First-principles data

When the etch step (*O)2(*SiH)SiH + HCl(g) → (*O)2SiHCl + *SiH2 (HCl breaking the Si-Si dimer bond; O inserted in two of its back bonds) on Si(100)-(2×1), with one H on each dimer atom (1.18 nm² cell) is calculated with ωB97M-V//r2SCAN+rVV10 with a CCSD(T) cluster correction (remark: not checked against measurements), the ΔE_ads before reaction (negative if bound) is -0.12 eV and the ΔE_rxn (separated reactants → product) is -1.54 eV.
We ran r2SCAN+rVV10 on the reaction SiH2Cl2(g) → SiHCl2* + H* (dissociative adsorption) at two bonded surface atoms (bare Ge and bare Ge) on otherwise H-covered Si(110) (1.25 nm² cell) (remark: not checked against measurements) and found that its adsorption energy of the reactant before it reacts (negative values mean binding) is -0.39 eV and its reaction energy ΔE, separated reactants → product is -1.85 eV.